Task: estimate the PBEsol result for CuAg₉(110) (C2/m) (slab thickness = 11.2 Å).
Answer: surface energy 1.2 J m-2

Task: estimate the r²SCAN result for Ta on the Sn site (5-fold site) in SnZrS₂Se₂ (Cm) (site fraction 1/4).
Answer: substitution energy E_sub -2.0 eV

Q: What does r²SCAN give for a neutral Ge interstitial in Pt₄La₃Ge₄ (Immm) (33-atom host supercell, chemical potentials taken from the elemental phases)?
A: The defect formation enthalpy ΔHf is 1.9 eV.

Q: What does HSE06 give for AgPd₂Hf(110) (P4/mmm) (slab thickness = 4.8 Å)?
A: The average DOS within approximately ±0.2 eV of the Fermi level is 0.343 states/eV per atom.

Q: What does PBEsol give for Ti₂UO₆(010) (C2/m) (slab thickness = 5.6 Å)?
A: The magnetization M is 0.2 μ_B/atom.

Task: estimate the MACE-MPA-0 (machine-learned potential) result for a neutral Si vacancy (next to 2 Ni, 2 Pt and 6 Ti) in Ti3Pt2NiSi3 (Imm2) (36-atom cell, from the pure elements).
Answer: defect formation enthalpy ΔHf 3.4 eV

Task: estimate the HSE06 result for ZnCd3Hg2O6 (Cm) (remark: doubtful: the cell and its end members may not have kept one structure).
Answer: enthalpy of mixing ΔH_mix from the R3̄m end members Cd₂HgO₃ and Zn₂HgO₃ 20.08 meV/atom

Task: estimate the PBEsol result for Au₃Sb₂(010) (Ibam) (slab thickness = 11.3 Å).
Answer: work function 4.7 eV

Q: What does PBEsol+DMFT give for β-Nb₂C?
A: The maximum dynamically screened moment of a d shell in the paramagnetic state is 0.047 Bohr magnetons, the largest instantaneous d-shell magnetic moment is 1.692 Bohr magnetons and the quasiparticle mass renormalisation is 1.087.

Task: estimate the HSE06 result for AuNb₂ (P4/nmm).
Answer: calculated VBM–CBM gap 0.0 eV

Task: estimate the PBEsol+D3(BJ) result for Cs₅HF₄(110) (I4/m) (slab thickness = 20.1 Å) (remark: doubtful).
Answer: calculated VBM–CBM gap 3.3 eV

Q: What does PBEsol give for Cs substituting for Ba in BaCrS2 (P4/nmm) (1 in 8) (remark: doubtful: it includes the strain energy of another functional's geometry)?
A: The substitution energy E_sub is 2.0 eV.

Task: estimate the HISS result for a neutral Cr vacancy in Co₂CrW (P4/mmm) (32-site supercell).
Answer: average DOS within approximately ±0.4 eV of the Fermi level 0.460 states/eV per atom

Q: What does r²SCAN give for the (100) surface of YPd3Au4 (Immm) (4.0 Å film)?
A: The work function is 4.5 eV.

Task: estimate the LDA result for the (11-20) surface of B2PSb (R3m) (10.4 Å film) (remark: doubtful: it includes the strain energy of another functional's geometry).
Answer: surface energy 1.4 J m-2

Q: What does r²SCAN give for a neutral Bi vacancy (site 1 of 4) in Bi₈Ni₃Ca₄ (P4̄m2) (30-atom host supercell, chemical potentials taken from the elemental phases) (remark: doubtful: the cells may differ in a second way, such as a distortion that only some of them made, so their differences needn't come from the stated change)?
A: The defect formation enthalpy ΔHf is 0.6 eV.

Task: estimate the r²SCAN result for Cu₆NiCo (P3m1).
Answer: formation energy per atom 0.1 eV per atom

Q: What does PBEsol give for a neutral Na vacancy (site 1 of 4) in FeNa₄O₃ (Cc) (32-site supercell)?
A: The average outward displacement of the defect's nearest neighbors is 0.232 Å and the maximum host-atom displacement Δr_max is 0.596 Å.

Q: What does mTASK give for a neutral Ba vacancy in BaO₆Br₂ (C2/c) (36-site supercell)?
A: The total spin moment per cell is 2 Bohr magnetons and the largest single-site spin moment (m_max) is 0.155 Bohr magnetons.

Task: estimate the MACE-MPA-0+D3(BJ) (machine-learned potential) result for ZnBeTe₂(010) (Pna2₁) (slab thickness = 16.5 Å).
Answer: surface energy 0.5 J m-2

Task: estimate the SCAN+rVV10 result for TiZr₂Se₃Te₃ (Cm) (remark: doubtful: it includes the strain energy of another functional's geometry).
Answer: formation energy per atom -1.2 eV per atom

Task: estimate the GAM result for Zn₂Cd₃Te₄Se (Cm).
Answer: hole conductivity effective mass (directional harmonic mean) 0.145 m₀ and enthalpy of mixing ΔH_mix from the Cm end members Cd₃Zn₂Se₅ and Cd₃Zn₂Te₅ 12.99 meV/atom

Q: What does r²SCAN give for rocksalt BiLu (Fm3̄m)?
A: The average DOS within approximately ±0.4 eV of the Fermi level is 0.123 states/eV per atom.

Task: estimate the PET-OMat-S (machine-learned potential) result for Mn on the Ni site in Zn₃Ni₂Ti₂ (R3̄m) (site fraction 1/8).
Answer: substitution energy E_sub 1.1 eV

Q: What does r²SCAN give for the (001) surface of Ni3Sn (Pmmn) (9.0 Å film)?
A: The work function is 4.7 eV.

Q: What does MS-PBEl give for NbTi₃(010) (Amm2) (slab thickness = 9.5 Å)?
A: The work function is 3.2 eV.

Q: What does PBEsol give for a neutral As-on-Al antisite (site 1 of 3) in Al₃Ga₄AsSb₆ (P1) (42-atom host supercell, chemical potentials taken from the elemental phases)?
A: The defect formation enthalpy ΔHf is 1.4 eV.

Task: estimate the BEEF-vdW result for Ni₂ZrMg (Fm3̄m).
Answer: average DOS within approximately ±0.2 eV of the Fermi level 0.739 states/eV per atom and avg. Fermi velocity vF 4.429 10⁵ m/s

Q: What does EAM (force field) give for Au₄Ni(100) (I4/m) (slab thickness = 9.5 Å)?
A: The surface energy is 1.3 J m-2.

Task: estimate the vdW-DF-cx result for Ta on the Y site in ZnIr₂Y₃Mg₃ (P31m) (site fraction 1/9) (remark: doubtful: it includes the strain energy of another functional's geometry).
Answer: substitution energy E_sub 1.7 eV

Q: What does r²SCAN give for a neutral interstitial He atom in Ga₄PtRu₂ (I4/mmm) (28-site supercell)?
A: The maximum host-atom displacement Δr_max is 0.081 Å.

Task: estimate the PBEsol result for B on the Zn site (site 2 of 6) in Zn₆CdS₇ (R3m) (site fraction 1/18).
Answer: substitution energy E_sub 3.2 eV